First-principles data

Calculations on a Sc$_{4}$GeO$_{8}$(110) slab [C2/m] (8.9 Å thick film) with r2SCAN+D3(BJ) yield an ionization potential of 5.71 eV.

Calculations on the (010) surface of Cd2Hg2STe3 [Cm] (6.7 Å film) with HISS yield an ionization potential of 5.94 eV.

Calculations on an ordered CdS$_{0.6}$Te$_{0.4}$(100) slab [Imm2] (8.6 Å thick film) with MS-B86bl yield an ionization potential of 5.64 eV.

With r2SCAN+D3(BJ)-ATM, we obtain for a Li$_{2}$BaGeO$_{4}$(100) slab [I$\bar{4}$2m] (8.1 Å thick film) an ionization potential of 6.13 eV.

Calculations on a sheet of RhSbSe4 [C2/m] (1 layer) with DFT-LDA yield an ionization potential of 5.74 eV.

With hybrid DFT (HSE06), we obtain for an isolated sheet of CoAlCl$_{6}$ [C2] (3L) an ionization potential of 8.51 eV.

Calculations on a (100) slab of K$_{2}$NaNbSe$_{4}$ (film thickness ~12 Å, plane indexed on the ordered lattice, S replacing the outermost Se atoms) with hybrid DFT (HSE06) yield an ionization potential of 6.07 eV.

With rev-vdW-DF2, we obtain for a beta-LiAlH$_{4}$(001) slab (5.2 Å thick film) an ionization potential of 6.75 eV.

With hybrid DFT (HSE06), we obtain for the (110) surface of CoAsO4 [Imma] (10.0 Å film) an ionization potential of 7.85 eV.

With HSEsol, we obtain for a NaIrS$_{2}$(10$\bar{1}$0) slab [P$\bar{3}$m1] (12.6 Å thick film) an ionization potential of 5.19 eV.

With DFT (r2SCAN), we obtain for an O3-NaCoO$_{2}$(11$\bar{2}$0) slab (4.3 Å thick film) (remark: doubtful: the run may have ended in a false, metastable or unconverged electronic or spin state) an ionization potential of 4.57 eV.

With DFT (r2SCAN), we obtain for a RbTlAu$_{2}$I$_{4}$(001) slab [I222] (13.0 Å thick film) an ionization potential of 6.10 eV.

With DFT-LDA, we obtain for the (100) surface of NaCd2InS4 [I-42m] (15.1 Å film) an ionization potential of 5.71 eV.

With DFT (r2SCAN), we obtain for Va$_{\mathrm{As}}^{0}$ in a sheet of SiAsS (36-atom supercell) an ionization potential of 5.11 eV.

With hybrid DFT (HSE06), we obtain for the (001) surface of scheelite-type ScVO4 [I41/a] (13.2 Å film) an ionization potential of 8.92 eV.

With DFT (PBEsol), we obtain for the (100) surface of Pb2SeTe [Pmn21] (11.4 Å film) an ionization potential of 4.58 eV.